{"formula": "Zn3CdSSe2Te", "sg": "Cm", "xc": "HSE06", "energy of mixing from Zn4SSe2Te and Cd4SSe2Te in the Cm structure [meV/atom]": 8.973}